HSE06 with spin-orbit coupling where it matters, over all directions run on HfGe2O6 in No. 136 finished: mean electron effective mass = 0.38 m_e
HSE06 with spin-orbit coupling where it matters, over all directions run on Sr3La4O9 in No. 9 finished: mean electron effective mass = 2.07 m_e